We ran rev-vdW-DF2//r²SCAN+rVV10 on MoCl5 adsorbed on a full inhibitor layer of butylsilane (bound by SiH3(nBu) → SiC4H11* + ½ H2; 4.7 per nm²), less one molecule per cell, on pristine W(110) (1.48 nm² cell) (remark: not checked against measurements; the adsorbed precursor is ionized, so this holds only at about one per cell; the reference layer relaxed to a lower form) and found that its molecular ΔE_ads (negative for binding) is -1.65 eV.
When the reaction O-H* + HfCl4 → O-HfCl3* + HCl at a full inhibitor layer of bis(dimethylamino)dimethylsilane (bound by SiMe2(NMe2)2 + H* → SiC4H12N* + C2H7N; 2.0 per nm²), less one molecule per cell, on a-MoO₃ surface (4.1 OH nm⁻²) representing the native oxide of molybdenum (1.46 nm² cell) is calculated with rev-vdW-DF2//r²SCAN+rVV10 (remark: not checked against measurements; one patch of a glass that a learned potential made), the reaction energy from the separated reactants to the adsorbed products is -0.61 eV and the overall reaction energy, separated reactants to separated products is -0.31 eV.
We ran transition-state theory on optB88-vdW//r²SCAN+rVV10 on the reaction 4 PC8H18O3* → P2C16H34O5* + PC8H19O3* + PC8H17O3* + H2O* at a full inhibitor layer of octylphosphonic acid (bound by OctPO3H2 → PC8H18O3* + ½ H2; 5.0 per nm²) on clean TiN(100) (1.78 nm² cell) (remark: r2SCAN+rVV10 missed its lab check on layers' densities and losses; a higher saddle may lie on the way; faster ways of decomposing weren't searched; other bonds change too; the product can fall back, so it assumes a further step that takes 1 s; the products may lie far above their lowest places; the saddle may be that of another motion; with estimated vibrations) and found that its base-10 logarithm of the per-site net rate in s⁻¹ at 150 °C, assuming no competing reactions is -13.8, its base-10 logarithm of the per-site net rate in s⁻¹ at 250 °C, assuming no competing reactions is -11.1, its base-10 logarithm of the per-site net rate in s⁻¹ at 350 °C, assuming no competing reactions is -9.4 and its base-10 logarithm of the per-site net rate in s⁻¹ at 450 °C, assuming no competing reactions is -8.1.
We ran transition-state theory on rev-vdW-DF2//r²SCAN+rVV10 on the reaction [C2H3O2]* + HfCpCl3 → Cl* + [C2H3O2]Hf(C5H5)Cl2* (HfCpCl3 = trichloro(cyclopentadienyl)hafnium) at a full inhibitor layer of acetic acid (bound by AcOH → C2H3O2* + ½ H2; 6.7 per nm²) on pristine Cu(111) (1.48 nm² cell, gas at 10 Pa) (remark: not checked against measurements; with estimated vibrations) and found that its Arrhenius activation energy at 250 °C, relative to the adsorbed state is 1.09 eV, its log10 of the first-order rate constant for reaction of the adsorbed species, in s⁻¹, at 250 °C is 2.2, its log10 of the reverse rate constant in s⁻¹ at 250 °C is -0.8 and its log₁₀ of the forward reaction rate per surface site (s⁻¹) at 250 °C, back reaction ignored is -9.0.
When bis(tert-butylimido)bis(dimethylamido)molybdenum adsorbed on H-passivated Si(100)-2×1 with each dimer atom bonded to one H (2.36 nm² cell) is calculated with optB88-vdW//r²SCAN+rVV10 (remark: not checked against measurements), the molecular ΔE_ads (negative for binding) is -0.89 eV.
We ran transition-state theory on HSE06-D3(BJ)//r²SCAN+rVV10 on the reaction O-[C4H12NSi]* + MoO2(acac)2 → O-MoO(acac)2(O[C4H12NSi])* (MoO2(acac)2 = bis(acetylacetonato)dioxomolybdenum) at a full inhibitor layer of bis(dimethylamino)dimethylsilane (bound by SiMe2(NMe2)2 + H* → SiC4H12N* + C2H7N; 1.8 per nm²) on amorphous Al2O3 with 7.2 OH per nm² (1.11 nm² cell, gas at 10 Pa) (remark: not checked against measurements; crowded by its periodic images; one patch of a glass that a learned potential made; the slab has a lower form; with estimated vibrations) and found that its log10 of the first-order rate constant for reaction of the adsorbed species, in s⁻¹, at 250 °C is -18.7.
We ran r²SCAN+rVV10 on HfCl4 adsorbed on a full inhibitor layer of aniline (bound by aniline → aniline*; 3.3 per nm²), less one molecule per cell, on non-crystalline HfO₂ with an areal fluorine density of 6.7 atoms nm⁻² (1.19 nm² cell) (remark: not checked against measurements; includes a rearrangement of the surface; it binds more strongly between the inhibitors; one patch of a glass that a learned potential made; the slab has a lower form) and found that its molecular ΔE_ads (negative for binding) is -1.38 eV.
We ran transition-state theory on r²SCAN+rVV10 on the reaction O-H* + LaCp3 → O-La(C5H5)2* + CpH (LaCp3 = tris(cyclopentadienyl)lanthanum) at a full inhibitor layer of (dimethylamino)trimethylsilane (bound by SiMe3(NMe2) + H* → SiC3H9* + C2H7N; 2.8 per nm²) on non-crystalline SiO₂ with 4.1 surface OH groups per square nanometer (1.45 nm² cell, gas at 10 Pa) (remark: not checked against measurements; a spectator ligand has slipped on or left its metal; one patch of a glass that a learned potential made; the slab has a lower form; with estimated vibrations) and found that its log10 of the attempt frequency for reaction from the adsorbed state in s⁻¹ at 250 °C is 12.1 and its log10 of the first-order rate constant for reaction of the adsorbed species, in s⁻¹, at 250 °C is -15.5.
When the reaction N-H* + HfCp(NMe2)3 → N-Hf(C5H5)(NMe2)2* + HNMe2 (HfCp(NMe2)3 = (cyclopentadienyl)tris(dimethylamido)hafnium) on β-phase Si₃N₄ (0001) facet with areal densities [Cl] = 6.0 nm⁻² and [NH] = 6.0 nm⁻² (1.50 nm² cell, gas at 10 Pa) is calculated with transition-state theory on ωB97M-V//r²SCAN+rVV10 (remark: r2SCAN+rVV10 missed its lab check on sticking probabilities; a higher saddle may lie on the way; an unconfirmed saddle; an upper limit; the final products' energy is unknown; the product isn't quite the equation's; with estimated vibrations), the base-10 logarithm of the per-site net rate in s⁻¹ at 150 °C, assuming no competing reactions is -38.9, the base-10 logarithm of the per-site net rate in s⁻¹ at 250 °C, assuming no competing reactions is -32.7, the base-10 logarithm of the per-site net rate in s⁻¹ at 350 °C, assuming no competing reactions is -28.5 and the base-10 logarithm of the per-site net rate in s⁻¹ at 450 °C, assuming no competing reactions is -25.4.
We ran RPBE//r²SCAN+rVV10 on the reaction C8H20NSi* + H2 → SiMe2(nBu)(NMe2) + H* at a full inhibitor layer of butyl(dimethylamino)dimethylsilane (bound by SiMe2(nBu)(NMe2) → SiC8H20N* + ½ H2; 2.0 per nm²) on pristine Mo(110) (1.54 nm² cell) (remark: r2SCAN+rVV10 missed its lab check on layers' densities and losses) and found that its reaction energy from the separated reactants to the adsorbed products is -0.48 eV, its overall reaction energy, separated reactants to separated products is -1.89 eV and its desorption energy E_des of the gas-phase product is -1.41 eV.
We ran r²SCAN+rVV10 on the reaction [C6H5N]H* + Ru(EtCp)2 → [C6H5N]Ru(EtCp)* + EtCpH (Ru(EtCp)2 = bis(ethylcyclopentadienyl)ruthenium) at a full inhibitor layer of aniline (bound by aniline → C6H6N* + ½ H2; 3.0 per nm²), less one molecule per cell, on bare Rh(111) (0.99 nm² cell) (remark: an unconfirmed saddle; r2SCAN+rVV10's magnetism here may be an artefact) and found that its Bader net atomic charge of the reacting N at the saddle point is -1.21 e, its Bader net atomic charge of the reacting H at the saddle point is 0.23 e, its Bader net atomic charge of the reacting Ru at the saddle point is 0.85 e and its Bader net atomic charge of the reacting C at the saddle point is -0.09 e.
We ran rev-vdW-DF2//r²SCAN+rVV10 on the reaction Ru(EtCp)2 → Ru(EtCp)* + EtCp* (Ru(EtCp)2 = bis(ethylcyclopentadienyl)ruthenium) at a full inhibitor layer of aniline (bound by aniline → C6H6N* + ½ H2; 3.3 per nm²) on pristine Ru(101̄0) (0.92 nm² cell) (remark: not checked against measurements; crowded by its periodic images; from a constrained structure, not a true saddle; its electronic state is in doubt; r2SCAN+rVV10's magnetism here may be an artefact; the inhibitors move aside, over an unknown barrier) and found that its surface reaction barrier starting from the adsorbed state is 5.74 eV.